Calculated properties

Compound  Symmetry  System  Theory  Remark  Result
uncovered Cu(111) surface  -  reaction C5H5* + H* → CpH (ligand's removal by adsorbed hydrogen; following CpH → C5H5* + H*), lateral cell area of 0.88 nm²  r2SCAN+rVV10  -  Bader charge of the reacting H atom at the transition state -0.09 e
α-cristobalite SiO2(101) with 4.9 single silanols per nm²  -  band of the antisymmetric C-H stretch of CH3 bonded to O (2 modes per cell) at the reacting site after the step O-HfCl3* + MeOH → O-HfCl2(OMe)* + HCl (earlier: HfCl4 binds at O-H and loses Cl as HCl), 1.6 nm² cell  r2SCAN+rVV10  not checked against measurements; the product may have lower forms  infrared intensity (per cell, field normal to the surface) 9.2 km/mol
a-In-Ga-O (cation ratio In:Ga = 1:5)  -  In atom (bonded to 6 O; 2.79 Å from the defect) at interstitial H (charge +1; as a hydroxyl; nearest metals Ga at 2.5 Å, In at 2.6 Å, Ga at 2.6 Å, Ga at 2.7 Å and In at 2.8 Å)  LAK on r2SCAN geometries  such values missed their lab check, which had only other elements; a learned potential made the glass  quadrupole coupling C_Q of ¹¹⁵In 138 MHz
Ir  Fm-3m  cleavage through a sheet of Mn on Ir sites in the (111) plane, 1 Mn per 4 primitive in-plane unit cells (planar density 3.91 × 10¹⁴ cm⁻²), electrically neutral cell, cleaved between layers initially 2.22 Å apart, Mn on the relaxed fracture surface  r²SCAN  -  Bader charge of Mn 0.99 e; shortest Mn-Ir distance 2.725 Å; height of Mn above the outermost host atom 0.20 Å; magnetic moment of Mn 3.86 μB
β-Si3N4(10-10) (4.5 NH2/nm², 4.5 NH/nm²) after uptake of 1.5 HCl/nm²  -  A = 1.32 nm² per surface cell  r2SCAN+rVV10  -  mean Bader charge (added H bonded to 1 N) 0.47 e; mean H-N bond length (added H bonded to 1 N) 1.030 Å
ZrCl4 on OH/H-terminated GaAs(110), one OH per top Ga and one H per top As  -  undissociated, 0.74 molecules/nm²  r2SCAN+rVV10  the surface is metastable, as it has a lower form; at best metastable, as a reacted form is lower in r2SCAN+rVV10  shortest bond from adsorbate Zr to surface O 2.25 Å; largest change in Zr-Cl bond length on adsorption 0.189 Å
Mo(110)-(2×1) with 0.5 ML of O in threefold hollow sites  -  C atom (bonded to 3 H and C; C-C 1.51 Å) of intact adsorbed Hf(NEtMe)4, at a coverage of 0.55/nm²  RPBE ΔSCF on r2SCAN+rVV10 geometries  its lab check passed, but had no case like this; at best metastable, as a reacted form is lower  core-level C 1s binding energy (from the Fermi level, calibrated to one measured line) 284.20 eV
a-InGaZnO (In:Ga:Zn = 1:1:4)  -  O atom (neighbours Ga at 1.86 Å (which has 4 O), Zn at 2.07 Å (5 O), Zn at 2.09 Å (4 O), In at 2.25 Å (5 O)), defect-free quenched configuration #5, spectral broadening 1 eV, measured ZnO peak used as the energy calibration standard  r2SCAN with a full core hole  not checked against measurements; a learned potential made the glass  peak cross-section of the O K-edge absorption (1st of 3 peaks) 1.02 Mb; peak cross-section of the O K-edge absorption (2nd of 3 peaks) 0.66 Mb; peak cross-section of the O K-edge absorption (3rd of 3 peaks) 0.36 Mb